Simulation summary

compound & system & functional & remark & result \\
\hline
gas-phase dissociative electron attachment e⁻ + AlMe(Me-amd) → Al(Me-amd)⁻ + CH3 & Me-amd: N,N'-dimethylacetamidinato & CCSD(T)//ωB97X-D3(BJ) & not checked against measurements & thermochemical threshold at 0 K 2.31 eV \\
second intermediate species formed when an aqueous HF$_2$⁻ ion breaks the hafnium–oxygen bond of the HfO$_2$ model compound Hf(OH)$_3$-OHf(OH)$_3$ & no further explicit waters, etchant at 1 mol/L, a path on which the metal first binds the new group; at this point: with the bond whole and a new group other than water on the metal & ωB97M-V/SMD//B3LYP-D4 & - & bond order (Wiberg) of the Hf–O linkage to the departing fragment 0.70; IAO charge on the central Hf atom 1.73 e; IAO charge on the leaving O -0.88 e \\